DFT results

lutetium orthoaluminate (LuAlO3) (#11) by DFT-r2SCAN => formation energy -3.57 eV/atom
CoNi (#51) by DFT-r2SCAN => formation energy -0.02 eV/atom
AlPtSc (#62) by HSEsol => formation energy -1.28 eV/atom
Rb5Gd2Sc3O10 (P2/c) by r2SCAN+rVV10 => formation energy -2.96 eV/atom
orthorhombic lithium magnesium nitride by optB86b-vdW => formation energy -0.77 eV/atom
BiO3Sb (#62) by r2SCAN+D4 => formation energy -1.39 eV/atom
O3RaTi (#57) by DFT-HSE06 => formation energy -3.08 eV/atom
CoGeO5Rh (#14), nonmagnetic calculation by DFT-r2SCAN => formation energy -1.27 eV/atom